Calculated properties

## Mg7TiH16 in Fm-3m, neutral Mg vacancy (site 1 of 2), 24-atom cell, from the pure elements
rMS-RPBEl results
formation energy: 1.81 eV

## In5AlAs2Sb4 in Pm, neutral Sb-on-In antisite (site 3 of 5), 24-atom cell, from the pure elements
HSE06 results
remark: doubtful: it includes the strain energy of another functional's geometry
formation energy: 1.91 eV

## P₂Rh₂Sr in #154, neutral Rh interstitial (Rhᵢ), 30 atoms per supercell, pure elements as reference
vdW-DF3-opt2 results
remark: doubtful: it includes the strain energy of another functional's geometry
formation energy: 1.16 eV

## LaIr2Zn2B in P4/mmm, neutral La vacancy, 24-atom cell, from the pure elements
GGA-PBEsol results
formation energy: 3.80 eV

## CoHfIn₅ in #123, neutral Hf antisite on the Co site (HfCo), 28 atoms per supercell, pure elements as reference
GGA-PBEsol results
formation energy: 1.73 eV

## CN₄Ti₃V₂ in #107, neutral vanadium vacancy (Vac_V) (next to 6 N), 50 atoms per supercell, pure elements as reference
optB88-vdW results
remark: doubtful: it includes the strain energy of another functional's geometry
formation energy: 1.44 eV

## As₂BiSeY₄ in #10, neutral Y antisite on the Bi site (YBi), 32 atoms per supercell, pure elements as reference
r2SCAN+SOC results
remark: doubtful: it includes the strain energy of another functional's geometry
formation energy: 6.38 eV

## Al₂GaLa₅ in #140, neutral Al vacancy (VAl), 32 atoms per supercell, pure elements as reference
r2SCAN+SOC results
remark: doubtful: it includes the strain energy of another functional's geometry
formation energy: 1.59 eV

## Ba₂Ga₄In₃Zn in #115, neutral In vacancy (VIn) (4-fold site), 30 atoms per supercell, pure elements as reference
r²SCAN results
formation energy: 1.29 eV

## C₈HfTa₇ in #10, neutral Hf antisite on the Ta site (HfTa) (site 2 of 5), 32 atoms per supercell, pure elements as reference
GGA-PBEsol results
formation energy: -0.81 eV

## Ge₃Se₂TeY₆ in #12, neutral Y vacancy (VY) (next to 3 Ge, 2 Se and 1 Te), 36 atoms per supercell, pure elements as reference
PET-OMAD-S (machine-learned potential) results
formation energy: 4.70 eV

## Ge₂Si₃Sn in #1, neutral Ge vacancy (VGe) (next to 2 Ge and 2 Si), 48 atoms per supercell, pure elements as reference
LDA results
remark: doubtful: it includes the strain energy of another functional's geometry
formation energy: 1.39 eV

## AlHf₄Ni in #124, neutral Ni antisite on the Al site (NiAl), 24 atoms per supercell, pure elements as reference
HSE06 results
remark: doubtful: it includes the strain energy of another functional's geometry
formation energy: 0.51 eV

## Al₄Au₃MgSr₂ in #115, neutral Mg antisite on the Au site (MgAu) (4-fold site), 30 atoms per supercell, pure elements as reference
GGA-PBEsol results
formation energy: 1.18 eV

## BeCdTe₃Zn in #156, neutral Te antisite on the Zn site (TeZn), 24 atoms per supercell, pure elements as reference
r²SCAN results
formation energy: 3.12 eV

## Rh₅ScTi₄ in #123, neutral Ti vacancy (VTi) (14-fold site), 40 atoms per supercell, pure elements as reference
r2SCAN-L results
remark: doubtful: it includes the strain energy of another functional's geometry
formation energy: 1.43 eV

## NbW3Se6Te2 in P3m1, neutral W-on-Te antisite (site 2 of 2), 36-atom cell, from the pure elements
MS-B86bl results
remark: doubtful: it includes the strain energy of another functional's geometry
formation energy: 4.13 eV

## ScMnRh6 in Pmmm, neutral Sc-on-Mn antisite, 32-atom cell, from the pure elements
r²SCAN results
formation energy: -1.82 eV

## HS₂Sb in #2, neutral Sb antisite on the S site (SbS) (next to 1 H), 32 atoms per supercell, pure elements as reference
rVV10 results
formation energy: 1.97 eV

## Al₂GaInN₄ in #112, neutral Ga vacancy (VGa), 32 atoms per supercell, pure elements as reference
PET-OMat-S (machine-learned potential) results
formation energy: 6.74 eV

## As₄CaY₂Zr in #10, neutral Ca antisite on the Zr site (CaZr), 32 atoms per supercell, pure elements as reference
r²SCAN results
formation energy: 0.87 eV

## Y5Rh2Pt in Fmmm, neutral Rh vacancy, 32-atom cell, from the pure elements
rev-vdW-DF2 results
remark: doubtful: it includes the strain energy of another functional's geometry
formation energy: 2.48 eV

## Al₃Ti₂Zn in #194, neutral Ti vacancy (VTi), 36 atoms per supercell, pure elements as reference
HSE06 results
remark: doubtful: it includes the strain energy of another functional's geometry
formation energy: 2.50 eV

## Na₃NbSe₄ in #217, neutral Nb antisite on the Na site (NbNa), 32 atoms per supercell, pure elements as reference
r²SCAN results
formation energy: 3.03 eV

## tungsten trioxide (WO₃) in #113, neutral W vacancy (VW), in the tungsten-rich limit, using a cell of 32 atoms
PET-MAD-S 1.6 (machine-learned potential) results
formation energy: 13.47 eV

## SnSi15 in P3m1, neutral Si vacancy (site 2 of 15), 64-atom cell, Sn-rich
GGA-PBEsol results
formation energy: 0.61 eV

## ordered Sn₀.₈Ge₀.₂Te in #12, neutral Sn antisite on the Te site (SnTe) (site 3 of 3), 30 atoms per supercell, pure elements as reference
N12 results
remark: doubtful: it includes the strain energy of another functional's geometry
formation energy: 0.99 eV

## PS₃Zn, neutral S vacancy (VS) (site 2 of 3) in a sheet, 30 atoms per supercell, pure elements as reference
GGA-PBEsol results
formation energy: 1.30 eV

## La2AuZnSi2 in P-6m2, neutral Si vacancy (next to 3 Zn), 24-atom cell, from the pure elements
TM results
remark: doubtful: it includes the strain energy of another functional's geometry
formation energy: 2.68 eV

## Ag₂Cl₆PbSn in #146, neutral Ag antisite on the Cl site (AgCl) (site 2 of 2), 30 atoms per supercell, pure elements as reference
r2SCAN+rVV10 results
formation energy: 3.34 eV

## Ag₃F₇Pt in #8, neutral Pt antisite on the Ag site (PtAg) (8-fold site), 33 atoms per supercell, pure elements as reference
r²SCAN results
remark: doubtful: it includes the strain energy of another functional's geometry
formation energy: 2.77 eV

## Nb6Mo5Mn in Immm, neutral H interstitial, 24-atom cell, from the pure elements
HSE06 results
remark: doubtful: it includes the strain energy of another functional's geometry
formation energy: -0.41 eV